Ba4AsSe3 (Pm-3m)
functional: r2SCAN+rVV10
elastic constant C<sub>11</sub>: 87.2 GPa
elastic constant C<sub>12</sub>: 15.0 GPa
elastic constant C<sub>44</sub>: 13.8 GPa